First-principles data

## In3Al5N6P2 (space group P3m1), Zn substituting for Al (site 2 of 5), 1 in 15
DFT (r2SCAN) results
lattice constant a: 3.422 Å
lattice constant c: 22.95 Å
mean distance from the doped site to its nearest neighbour: 1.974 Å
change in volume per atom: -0.475 %

## Pd4Te (space group P-42_1c)
DFT (r2SCAN) results
density of states within about 0.4 eV of the Fermi level: 0.444 states/eV per atom
shear modulus (Hill average): 27.90 GPa
Young's modulus (Hill average): 78.47 GPa
elastic constant C11: 175.2 GPa
elastic constant C12: 118.2 GPa
elastic constant C13: 130.1 GPa

## chalcopyrite GeP2Zn (space group I-42d), tin atom occupying a germanium lattice site, 1 in 16
DD-r2SCANH results
computed widest gap near the Fermi level: 1.926 eV
computed gap between filled and empty levels: 1.926 eV
lab value: undoped GeP2Zn (chalcopyrite, I-42d): band gap = 2.2 eV (0 K, direct)

## H6LiNa2Rh (space group Fm-3m), (110) face, 7.6 Å film
LAK results
electron affinity: 2.60 eV

## GaPd14V (space group P4/mmm), neutral vacant palladium site (site 3 of 5), 32-atom cell, from the pure elements
BEEF-vdW results
remark: doubtful: it includes the strain energy of another functional's geometry
defect formation energy: 1.23 eV

## CoTi4Zr (space group P4/mmm)
PBEsol+DMFT results
largest lasting moment of a d shell in the paramagnet: 0.278 μB
largest instantaneous moment of a d shell: 1.664 μB

## ordered NaGaS0.5Se1.5 (space group C2), neutral vacant sodium site, 48-atom cell, from the pure elements
PBEsol+D3 results
remark: doubtful: it includes the strain energy of another functional's geometry
defect formation energy: 3.32 eV

## BaMg2O8P2 (space group P-3)
hybrid DFT (HSE06) results
volume: 15.4 Å³ per atom

## Ga3IrTa2 (space group P6_3/mmc), zirconium atom occupying a tantalum lattice site, 1 in 12
DFT (PBEsol) results
density of states within about 0.4 eV of the Fermi level: 0.509 states/eV per atom

## Co (space group P6/mmm), (0001) face, 10.4 Å film
DFT (r2SCAN) results
work function: 4.22 eV
lab value: Co (P63/mmc): work function = 5.2 eV (single crystal, (0001) face, angle-resolved photoemission)

## Cu2Al3 (space group P-3m1), Ga substituting for Cu, 1 in 12
WC results
density of states within about 0.4 eV of the Fermi level: 0.297 states/eV per atom

## CSc4Se3 (space group Cmmm)
BLYP results
density of states within about 0.4 eV of the Fermi level: 0.424 states/eV per atom